Calculated properties

Compound, Symmetry, System, Functional, Remark, Isotropic ¹⁷⁷Hf hyperfine coupling a [MHz], Axial ¹⁷⁷Hf hyperfine coupling b (A∥ = a + 2b) [MHz]
polar orthorhombic HfO2, Pca21, "complex of an aluminum atom occupying a hafnium lattice site and hydrogen in an interstitial position, charge -1, spin 1/2, about C1 symmetry, nucleus: Hf with 7 O at 2.05 to 2.23 Å, 3.44 Å from the atom with the most spin", DD-PBE0 on HSE06 geometries, "hardly checked against measurements for such a metal; this charge is never the stable one; the electron may be partly the host's own; the orbital term is left out, and may be large; the isotropic part lacks core polarization", 31.7, -0.94